{"formula": "Ta diffusion along the coincidence interface of Mo(110) with Ti-terminated TiN(111)", "case": "matched at 14:13 surface cells, rotated by 0.8°, TiN strained by 0.2% and -2.7%", "xc": "RPBE", "remark": "the same calculation in r2SCAN missed its lab check; an idealized interface", "activation energy for migration of the Ta–vacancy pair on Mo sites along [-111] [eV]": 1.48, "activation energy for migration of the Ta–vacancy pair on Mo sites along [1-12] [eV]": 1.48}